rhombohedral ordered AlP0.4As0.2Sb0.4 (R3m, #160) was studied in r²SCAN, where its formation energy from the elements equals -0.46 eV/atom.

CaCuF6 (R-3) was studied in HSE, where its formation energy from the elements equals -2.08 eV/atom.

monoclinic BiSbSiO5 (Cm, #8) was studied in MACE-MPA-0+D3(BJ) (machine-learned potential), where its formation energy from the elements equals -2.08 eV/atom.

Within rev-vdW-DF2, HgSn2ZnTe4 (C2/m) (remark: doubtful: it includes the strain energy of another functional's geometry) is found to have a formation energy from the elements of -0.20 eV/atom.

Within LAK, tetragonal MnTiSb (P4/nmm, #129) is found to have a formation energy from the elements of 0.01 eV/atom.

cubic FeMn3Co4 (Im-3m, #229) was studied in SCAN+rVV10, where its formation energy from the elements equals -0.18 eV/atom.

Within BEEF-vdW, Cu2MnZrTe4 (Fmm2) is found to have a formation energy from the elements of -0.29 eV/atom.

Within HSE, rhombohedral RbRuF6 (rubidium hexafluororuthenate(V)) (R-3m, #166) is found to have a formation energy from the elements of -2.28 eV/atom.

TaRuRhGa (F-43m) was studied in RPA@r2SCAN, where its formation energy from the elements equals -0.56 eV/atom.

Within SevenNet-l3i5 (machine-learned potential), hexagonal PbSn2Si (P-6m2, #187) (remark: doubtful: it relaxed to a cell whose proportions differ from the given one's by over 8%) is found to have a formation energy from the elements of 0.17 eV/atom.

tetragonal ordered Ti0.5Zr0.5Cu (P4mm, #99) was studied in RPA@r2SCAN, where its formation energy from the elements equals -0.12 eV/atom.

tetragonal Al3Ti4 (I4/mmm, #139) was studied in HSE (remark: doubtful: it includes the strain energy of another functional's geometry), where its formation energy from the elements equals -0.21 eV/atom.

Within PET-OMAD-S (machine-learned potential), orthorhombic PbCd2Se2S2 (Fmm2, #42) is found to have a formation energy from the elements of -0.33 eV/atom.

Within OFR2, tetragonal AlIn2Zr3 (P4/mmm, #123) is found to have a formation energy from the elements of -0.43 eV/atom.

tetragonal ordered Ta0.5Nb2.5Si (P-4m2, #115) was studied in r2SCAN+D3(BJ)-ATM+SOC, where its formation energy from the elements equals -0.41 eV/atom.

hexagonal KO (potassium peroxide) (P6_3/mmc, #194) was studied in HSE (remark: doubtful: it includes the strain energy of another functional's geometry), where its formation energy from the elements equals -1.01 eV/atom. When K2O2 (Cmce) is measured, the formation enthalpy is -494.1 kJ/mol (298.15 K).

Within rSCAN, YTiS (P4/nmm) (remark: doubtful: it includes the strain energy of another functional's geometry) is found to have a formation energy from the elements of -1.42 eV/atom.

Within r²SCAN, TiV3O6 (R3) is found to have a formation energy from the elements of -2.81 eV/atom.

TiTa3Zr2N6 (R32) was studied in GGA-PBEsol, where its formation energy from the elements equals -1.57 eV/atom.

Within GGA-PBEsol, BaSc2Y (P4/mmm) is found to have a formation energy from the elements of 0.25 eV/atom.

Within HSE, orthorhombic ordered In0.5Al0.5BP2 (Pmm2, #25) is found to have a formation energy from the elements of -0.16 eV/atom.

rhombohedral Al5In2P3As4 (R3m, #160) was studied in r²SCAN, where its formation energy from the elements equals -0.56 eV/atom.

Within rSCAN, cubic Sn2Ir (Fm-3m, #225) (remark: doubtful: it includes the strain energy of another functional's geometry) is found to have a formation energy from the elements of -0.32 eV/atom.

trigonal RhNaCs2Cl6 (P-3m1, #164) was studied in PET-OMAD-S (machine-learned potential), where its formation energy from the elements equals -1.51 eV/atom.